Calculated properties

a-In–Ga–Zn–O with cation ratio In:Ga:Zn = 2:1:2, O atom (neighbours Zn at 1.98 Å (which has 4 O), In at 2.05 Å (4 O), Zn at 2.10 Å (4 O), In at 2.12 Å (6 O)), defect-free, quenched sample 2, 1 eV broadening, energy scale calibrated to ZnO's measured peak / LAK with a full core hole on r²SCAN geometries (remark: such values missed their lab check; a learned potential made the glass) / oxygen K-edge XAS onset (0.25 Mb cross-section threshold) 531.41 eV / absorption-weighted mean photon energy ⟨E⟩ at the O K edge from 528 to 548 eV 538.82 eV / photon energy of the 1st of 2 absorption maxima at the oxygen K edge 533.6 eV / hν at the 2nd of 2 O K-edge absorption maxima 540.2 eV
Si0.5Ge0.5(100)(2×1) at 1 ML H coverage (one H on each dimer atom), reaction Si-H* + SiMe3(NMe2) → Si-NMe2* + SiHMe3 (SiMe3(NMe2) = (dimethylamino)trimethylsilane), 1.22 nm² cell / HSE06-D3(BJ)//r²SCAN+rVV10 (remark: not checked against measurements; one random arrangement of the alloy) / adsorbed-product state energy with respect to the isolated reactants -0.51 eV / overall energy change of reaction from isolated reactants to isolated products -0.15 eV / by-product desorption energy 0.36 eV
zincblende AlAs, molybdenum in an interstitial position (Mo_i) / DD-RSH-CAM (remark: a lower state may be missing; less sure for a partly filled d or f shell; a charge may not be stable; this method missed its lab check) / charge-state transition level (+3/+2) referenced to the VBM 0.01 eV / charge-state transition level (+3/+2) under the CBM 2.23 eV
WN (space group Pm-3m), F migration by the interstitial mechanism, at rest F takes a site of N and pushes that atom out, under 1 bar of F2, as if the solution stayed dilute and no compound formed / r²SCAN + harmonic transition-state theory (remark: not checked against measurements; the lowest interstitial has a host atom off its site, which may take a high barrier to reach; in the undisturbed crystal it would dissolve less, bind to vacancies much more strongly and perhaps move faster; a lower path may have been missed; reaching this path from the most stable site may cost more; beyond the dilute limit, so only a formal value) / common logarithm of the permeability coefficient in atoms per metre per second at 100 °C -29.8 / common logarithm of the permeability coefficient in atoms per metre per second at 400 °C -8.6 / common logarithm of the permeability coefficient in atoms per metre per second at 800 °C 1.3
NH2* + O* → NH* + OH* step on the (10-11) surface of Ru / harmonic transition-state theory on optB88-vdW//rev-vdW-DF2 (remark: the same calculation in rev-vdW-DF2 missed its lab check on barriers; the barrier may be too low, as DFT didn't follow the whole path) / log10 of the forward rate constant in site⁻¹ s⁻¹ at 200 °C and unit coverages 4.2 / log10 of the forward rate constant in site⁻¹ s⁻¹ at 300 °C and unit coverages 5.7 / log10 of the forward rate constant in site⁻¹ s⁻¹ at 400 °C and unit coverages 6.7 / log10 of the reverse rate constant in s⁻¹ at 300 °C, per site at unit coverages 5.2
RhSi (space group Pnma), O trapped at a vacancy of Si, O next to 2 Si and 1 Rh / DFT (r2SCAN) (remark: rough, from a coarse k-mesh) / relaxation volume 0.5 Å^3
oxygen interstitial (O_i) in amorphous In-Zn oxide with In:Zn = 2:1, at a site where it rests at charge 0 as a peroxide ion, with O bonded to In at 2.20 Å, In at 2.26 Å, and O bonded to In at 2.18 Å, In at 2.26 Å, In at 2.31 Å / DFT (r2SCAN) (remark: a learned potential made the glass; not checked against measurements, and a related check on crystals missed; a single hole may be bound too weakly; one site in one model) / charge-state transition level (0/-1) under the CBM 0.33 eV / charge-state transition level (-1/-2) under the CBM 0.24 eV / charge-state transition level (0/-1) referenced to the VBM 0.38 eV / charge-state transition level (-1/-2) referenced to the VBM 0.47 eV
bare (110)-oriented tungsten surface, N atom (bonded to O, and to 3 W of the surface) of intact adsorbed NO, coverage 0.88 per nm² / r²SCAN ΔSCF on r²SCAN+rVV10 geometries (remark: not checked against measurements; at best metastable, as a reacted form is lower) / N 1s binding energy shift relative to N bonded to 3 H in gas-phase NH3, with the work function of the adsorbate-free surface added -2.38 eV / initial-state component of the N 1s XPS chemical shift with respect to N coordinated by 3 H in gaseous NH3, after addition of the adsorbate-free substrate's work function 3.01 eV / final-state (FS) term of the N 1s CLS (ref. N bound to 3 H in NH3 gas, adsorbate-free surface WF added) -5.39 eV
Si4O5N2/Si(001) interface, Si atom (bonded to 4 Si at 2.34 to 2.58 Å; 0.7 Å from the defect's centre; 4.5 Å into the Si from the interface) at a Si vacancy (charge -1; spin moment 1 μB; 5.1 Å into the Si from the interface) in a stack / hybrid DFT (HSE06) (remark: one small model of the interface; atoms move off their sites; the defect has rebonded away from its first site) / ground-state IAO charge of Si -0.02 e
gaseous SnCl3(NEtMe), name: trichloro(ethylmethylamido)tin / binary-encounter-Bethe (BEB) theory on Hartree-Fock orbitals with an ωB97M-V threshold (remark: not checked against measurements) / maximum total ionisation cross section by electron impact 21.8 Å² / energy of the electron-impact ionisation cross-section maximum 73 eV
isolated neutral Mg–Ca diatomic system, lowest electronic state found, spin-unrestricted / scalar-relativistic Hartree-Fock (remark: unlike r2SCAN's) / 2M_S at R = 0.2 Å 2 / 2M_S at R = 0.4 Å 2 / 2M_S at R = 0.8 Å 2 / 2M_S at R = 0.9 Å 2 / 2M_S at R = 1 Å 2 / 2M_S at R = 1.2 Å 0.00
a-In–Ga–Zn–O with cation ratio In:Ga:Zn = 5:1:3, O atom (neighbours Zn at 1.84 Å (which has 3 O), Zn at 2.01 Å (5 O), In at 2.18 Å (6 O), In at 2.22 Å (6 O); 3.13 Å from the defect) at an O vacancy (charge +2; the missing O was bonded to 1 Ga and 2 Zn; nearest metals Zn at 2.4 Å, Zn at 2.5 Å, Ga at 2.7 Å, In at 2.9 Å and Ga at 3.4 Å) / LAK ΔSCF on r²SCAN geometries (remark: not checked against measurements; a learned potential made the glass; without the cell's charged background, about 0.2 eV higher per unit of positive charge) / ΔBE(O 1s) relative to the O mean in the defect-free film 0.24 eV